We ran r2SCAN+rVV10 on KLi2Sb in Pmmn and found that its hole effective mass (harmonic mean over directions) is 0.386 m_0.
When Ag_Ni in Ti2Pt2NiCuAl2 in P-4m2 (1 in 4) is calculated with DFT (r2SCAN), the lattice constant a is 4.335 Å, the c lattice constant is 6.096 Å, the average distance from the dopant site to its 8 nearest neighbors is 2.714 Å and the volumetric strain based on volume per atom is 1.574 %.
We ran r2SCAN+rVV10 on Vac_Te^× (site 7 of 7) in TiMo3STe7 in Pm (24-atom cell, from the pure elements) and found that its formation energy E_f is 3.05 eV.
When a SrLaTeSe(11-20) slab in R3m (4.4 Å film) is calculated with hybrid DFT (HSE06), the electronic density of states near the Fermi level (within about 0.2 eV) is 0.678 states/eV per atom.
When a Nb5Ru6Pd(010) slab in Immm (10.1 Å film) is calculated with hybrid DFT (HSE06) (remark: doubtful: it includes the strain energy of another functional's geometry), the surface energy per unit area is 2.44 J m⁻².
We ran PET-MAD-S 1.6 (machine-learned potential) on a PtPdSi2(010) slab in Pmc2_1 (12.0 Å film) and found that its surface energy per unit area is 2.01 J m⁻².
We ran OFR2 on Ti_i^× in Ti4N3 in Cmmm (28-atom cell) and found that its electronic density of states near the Fermi level (within about 0.4 eV) is 0.491 states/eV per atom.
We ran hybrid DFT (HSE06) on Nb4AlC2P in P-6m2 and found that its electronic density of states near the Fermi level (within about 0.2 eV) is 0.316 states/eV per atom.
We ran DFT (PBEsol) on Ba3Ti2MnO9 in P-3m1 and found that its formation energy from the elements is -2.96 eV per atom.
When the (100) surface of Ti5As2S in Pbam (10.2 Å film) is calculated with rMS-RPBEl (remark: doubtful: it includes the strain energy of another functional's geometry), the surface energy per unit area is 1.92 J m⁻².
When Bi substituting for Te (next to 2 Cu and 2 Zr) in Cu2ZrTe3 in C2/m (1 in 12) is calculated with DFT (r2SCAN), the electronic density of states near the Fermi level (within about 0.4 eV) is 0.247 states/eV per atom.
When a CaTl2Br4(100) slab in C2/m (18.3 Å film) is calculated with r2SCAN+SOC (remark: doubtful: it includes the strain energy of another functional's geometry), the surface energy per unit area is 0.09 J m⁻².